Calculated properties

We ran HSE06 on tetragonal Ag1 La2 Y1 (space group I-4m2, tetragonal) (remark: without LO-TO splitting) and found that its maximum zone-center phonon frequency (no LO-TO splitting) is 120 cm-1. We ran HSE06 on rhombohedral Al1 As3 N4 (space group R3m, rhombohedral) and found that its formation energy is 0.3 eV/atom. When rhombohedral Ni1 O3 Si1 (space group R-3, rhombohedral) is calculated with r2SCAN+rVV10, the largest local spin magnetic moment μ_spin is 1.679 μ_B. We ran r²SCAN on orthorhombic Ag2 In3 Sn1 (space group Fmm2, orthorhombic) and found that its average volume per atom is 23 Å^3/atom. When SrCa3Pb6Ga2 (space group R3m) is calculated with r²SCAN, the density is 7.370 g/cc, the mean NN distance is 3.169 Å, the cell length a is 6.609 Å, the c is 28.42 Å and the Pb-site bond length averaged over the 6 nearest neighbours is 3.217 Å. We ran PET-OMat-S (machine-learned potential) on tetragonal Be1 Cu2 Ge1 Se4 (space group I-4, tetragonal) and found that its formation energy is -0.4 eV/atom. We ran r²SCAN on Cu5Si (space group P-62m) (-1% uniaxial strain along [11-20]) and found that its electronic density of states near the Fermi level (within about 0.2 eV) is 0.298 states/eV per atom, its E(ε) − E(0) is 0.544 meV atom⁻¹ and its axial stress under uniaxial loading (tensile positive) is -1.299 GPa. We ran SOGGA on Cu2CdGeS2Te2 (space group C2) and found that its average volume per atom is 23 Å^3/atom. We ran PET-OMat-S (machine-learned potential) on trigonal Al1 As1 Ga2 P2 (space group P-3m1, trigonal) and found that its minimum optical phonon frequency ω_min at the Γ point (imaginary modes negative) is 32.31 cm-1. We ran GGA-PBEsol on TiMo3B4 (space group Pmm2) (on the lattice of TiNb3B4) and found that its electronic density of states near the Fermi level (within about 0.2 eV) is 0.428 states/eV per atom. When orthorhombic Br2 Cl1 F4 I1 K4 (space group Amm2, orthorhombic) is calculated with SevenNet-l3i5 (machine-learned potential), the polycrystalline shear modulus in the Voigt-Reuss-Hill approximation is 5.93 GPa, the Hill-averaged Young's modulus is 15.74 GPa, the Poisson's ratio (Voigt–Reuss–Hill average) is 0.327, the longitudinal sound velocity v_l (polycrystalline) is 2.798 km s⁻¹, the aggregate shear-wave velocity V_S is 1.419 km s⁻¹ and the elastic-constant Debye temperature T_D is 159.7 K. We ran r²SCAN on rhombohedral Al1 As4 Ga3 (space group R3m, rhombohedral) (remark: without LO-TO splitting) and found that its maximum zone-center phonon frequency (no LO-TO splitting) is 374 cm-1. When V4MoAl (space group P4/mmm) (at 2 GPa) is calculated with GGA-PBEsol (remark: without LO-TO splitting), the maximum zone-center phonon frequency (no LO-TO splitting) is 355 cm-1. We ran GFN1-xTB (tight binding) on tetragonal Hg1 Pb3 Te4 (space group P4/mmm, tetragonal) and found that its B_0 is 88 GPa. We ran SevenNet-l3i5 (machine-learned potential) on monoclinic Cs2 Pb2 Se4 Sr1 (space group C2/m, monoclinic) (under biaxial strain of -0.5% in the (001) plane) and found that its average volume per atom is 39 Å^3/atom. We ran PBEsol+DMFT on SrRuO3 (space group I4/mcm) (-2% uniaxial strain along [001]) and found that its maximum PM-phase persistent d-shell moment is 1.140 μ_B, its largest instantaneous d-shell moment m_inst is 1.820 μ_B and its ratio of the quasiparticle effective mass to the band mass is 2.418.